Calculated properties

Q: What does PBEsol on HSE06 geometries give for the $\mathrm{N_{O}}$-$\mathrm{N_{O}}$ associate in A-lanthanum(III) oxide (charge +3, spin 1/2, on the O site with 4 La at a mean 2.39 Å and the O site with 4 La at a mean 2.39 Å, about Ci symmetry)?
A: The total spin population on the La atoms is 0.11 electrons, the total spin population on the N atoms is 0.76 electrons and the total spin population on the O atoms is 0.13 electrons.

Q: What does DD-PBE0 on HSE06 geometries give for the $\mathrm{V_{O}}$-$\mathrm{La_{Zr}}$ associate in monoclinic zirconium oxide (P2$_{1}$/c) (charge -2, spin 1/2, on the O site with 3 Zr at a mean 2.09 Å, about C1 symmetry)?
A: The total spin population on the La atoms is 0.02 electrons, the total spin population on the O atoms is 0.31 electrons and the total spin population on the Zr atoms is 0.67 electrons.